Computed values

With r²SCAN with half a core hole, we obtain for the mean spectrum of 8 random O atoms in low-density amorphous InGaZnO4 (5.24 g/cm³) (defect-free, quenched sample 4, 1 eV broadening, energy scale calibrated to ZnO's measured peak) (remark: such values missed their lab check; a learned potential made the glass) an oxygen K-edge photoabsorption onset (defined by σ reaching 0.25 Mb) of 531.89 eV, an intensity-weighted mean energy of the O K-edge absorption (528–548 eV) of 538.81 eV and an O K-edge XAS peak position (only peak) of 536.8 eV.

Calculations on an O atom (neighbours Zn at 1.95 Å (which has 4 O), Zn at 2.03 Å (4 O), Zn at 2.10 Å (4 O), In at 2.12 Å (4 O); 2.12 Å from the defect) at an O vacancy (charge +2; the missing O was bonded to 2 In and 2 Zn; nearest metals Zn at 2.0 Å, Zn at 2.4 Å, In at 2.4 Å, In at 2.7 Å and Zn at 3.0 Å) in amorphous oxide with a metal composition of In:Ga:Zn = 5:1:6 (1 eV broadening, energy scale calibrated to ZnO's measured peak) with r²SCAN with a full core hole (remark: such values missed their lab check; a learned potential made the glass) yield an oxygen K-edge photoabsorption onset (defined by σ reaching 0.25 Mb) of 531.55 eV, an intensity-weighted mean energy of the O K-edge absorption (528–548 eV) of 538.39 eV, an oxygen K-edge absorption peak energy (1st of 4 peaks) of 533.7 eV, an O K-edge photoabsorption peak location (no. 2 of 4) of 535.6 eV, a position of the 3rd of 4 oxygen K-edge X-ray absorption peaks of 537.6 eV and a location of the 4th of 4 maxima in the O K-edge absorption cross-section of 541.0 eV.

With LAK with a full core hole on r²SCAN geometries, we obtain for an O atom (neighbours Ga at 1.83 Å (which has 4 O), Ga at 1.87 Å (4 O), Ga at 1.92 Å (5 O)) in amorphous Ga2O3 (a-Ga2O3) (defect-free, quenched sample 2, 1 eV broadening, energy scale calibrated to ZnO's measured peak) (remark: such values missed their lab check; a learned potential made the glass) an oxygen K-edge photoabsorption onset (defined by σ reaching 0.25 Mb) of 532.97 eV, an intensity-weighted mean energy of the O K-edge absorption (528–548 eV) of 539.21 eV, an oxygen K-edge absorption peak energy (1st of 3 peaks) of 534.9 eV, an O K-edge photoabsorption peak location (no. 2 of 3) of 539.2 eV and a position of the 3rd of 3 oxygen K-edge X-ray absorption peaks of 541.4 eV.

Calculations on an O atom (neighbours Ga at 1.85 Å (which has 4 O), Ga at 1.85 Å (4 O), Zn at 1.89 Å (3 O); 2.84 Å from the defect) at an O vacancy (charge 0; the missing O was bonded to 2 Ga and 1 Zn; nearest metals Ga at 1.5 Å, Ga at 1.8 Å, Zn at 2.7 Å, Ga at 3.4 Å and Zn at 3.5 Å) in amorphous In-Ga-Zn oxide (In:Ga:Zn = 1:3:2) (1 eV broadening, energy scale calibrated to ZnO's measured peak) with LAK with a full core hole on r²SCAN geometries (remark: such values missed their lab check; a learned potential made the glass) yield an oxygen K-edge photoabsorption onset (defined by σ reaching 0.25 Mb) of 532.90 eV, an intensity-weighted mean energy of the O K-edge absorption (528–548 eV) of 538.68 eV, an oxygen K-edge absorption peak energy (1st of 2 peaks) of 535.4 eV and an O K-edge photoabsorption peak location (no. 2 of 2) of 547.1 eV.